Calculated properties

Compound & Case & Method & Remark & Result \\
\hline
a-InGaZnO (In:Ga:Zn = 1:1:2) & Zn atom (bonded to 4 O; 2.86 Å from the defect) at an O vacancy (charge +2; the missing O was bonded to 4 Zn; nearest metals Zn at 1.9 Å, Zn at 2.2 Å, Zn at 2.4 Å, Zn at 2.7 Å and Zn at 2.9 Å) & HSE06 on r²SCAN geometries & such values missed their lab check; a learned potential made the glass & zinc-67 quadrupolar coupling C_Q 21.3 MHz \\
amorphous gallium zinc oxide with an atomic Ga:Zn ratio of 1:1 & Zn atom (bonded to 4 O; 3.83 Å from the defect) at interstitial H (charge +1; as a hydroxyl; nearest metals Ga at 2.4 Å, Zn at 2.6 Å, Ga at 2.7 Å, Zn at 2.9 Å and Ga at 3.1 Å) & HSE06 on r²SCAN geometries & such values missed their lab check; a learned potential made the glass & zinc-67 quadrupolar coupling C_Q 26.6 MHz \\
amorphous gallium zinc oxide with an atomic Ga:Zn ratio of 1:5 & Zn atom (bonded to 4 O; 3.89 Å from the defect) at an O vacancy holding two H (charge 0; as two H on metals; the missing O was bonded to 2 Ga and 1 Zn; nearest metals Ga at 1.8 Å, Zn at 2.0 Å, Ga at 2.8 Å, Zn at 3.2 Å and Zn at 3.3 Å) & DFT-r2SCAN & such values missed their lab check; a learned potential made the glass; includes a lasting rearrangement of the glass & zinc-67 quadrupolar coupling C_Q 23.4 MHz; η$_{Q}$ 0.28 \\
amorphous indium zinc oxide with an atomic In:Zn ratio of 1:2 & Zn atom (bonded to 4 O; 3.88 Å from the defect) at interstitial H (charge -1; as H on metal; nearest metals In at 1.8 Å, Zn at 1.9 Å, Zn at 2.1 Å, In at 2.9 Å and In at 2.9 Å) & LAK on r²SCAN geometries & such values missed their lab check; a learned potential made the glass; usually not the lowest form at this charge & zinc-67 quadrupolar coupling C_Q 22.4 MHz \\
amorphous indium zinc oxide with an atomic In:Zn ratio of 2:1 & Zn atom (bonded to 5 O; 3.82 Å from the defect) at an O vacancy holding one H (charge +1; as H on metal; the missing O was bonded to 3 In and 1 Zn; nearest metals In at 2.3 Å, In at 2.4 Å, In at 2.4 Å, Zn at 2.7 Å and In at 2.9 Å) & LAK on r²SCAN geometries & such values missed their lab check; a learned potential made the glass; the structure isn't a minimum in HSE06; includes a lasting rearrangement of the glass & zinc-67 quadrupolar coupling C_Q 12.8 MHz \\
amorphous gallium zinc oxide with an atomic Ga:Zn ratio of 1:2 & Zn atom (bonded to 4 O; 3.00 Å from the defect) at interstitial H (charge -1; as H on metal; nearest metals Zn at 1.6 Å, Zn at 2.0 Å, Zn at 2.7 Å, Zn at 2.9 Å and Zn at 3.0 Å) & HSE06 on r²SCAN geometries & such values missed their lab check; a learned potential made the glass; usually not the lowest form at this charge; includes a lasting rearrangement of the glass & zinc-67 quadrupolar coupling C_Q 39.1 MHz \\
amorphous indium zinc oxide with an atomic In:Zn ratio of 1:3 & Zn atom (bonded to 4 O at 1.95 to 1.97 Å), defect-free, quenched sample 6 & LAK on r²SCAN geometries & such values missed their lab check; a learned potential made the glass & zinc-67 quadrupolar coupling C_Q 10.6 MHz \\
amorphous gallium zinc oxide with an atomic Ga:Zn ratio of 2:1 & Zn atom (bonded to 4 O; 3.27 Å from the defect) at an O vacancy (charge +2; the missing O was bonded to 2 Ga and 1 Zn; nearest metals Zn at 2.4 Å, Ga at 2.5 Å, Ga at 2.8 Å, Ga at 2.9 Å and Zn at 3.3 Å) & LAK on r²SCAN geometries & such values missed their lab check; a learned potential made the glass & zinc-67 quadrupolar coupling C_Q 22.5 MHz \\